transition-state theory on HSE06-D3(BJ)//r2SCAN+rVV10 gives the reaction O-H* + Hf(MeCp)2Me(OMe) → O-Hf(MeCp)2(OMe)* + CH4 (Hf(MeCp)2Me(OMe) = methoxo(methyl)bis(methylcyclopentadienyl)hafnium) at a full inhibitor layer of ethanol (bound by EtOH + OH* → C2H5O* + H2O; 5.9 per nm²) on amorphous HfO2 with 6.7 OH per nm² (1.19 nm² cell, gas at 10 Pa) (remark: not checked against measurements; a higher saddle may lie on the way; a surface atom is drawn up, over an unknown barrier; an unconfirmed saddle; one patch of a glass that a learned potential made; with estimated vibrations) a log10(k/s⁻¹) from the adsorbed state at 250 °C of -23.1.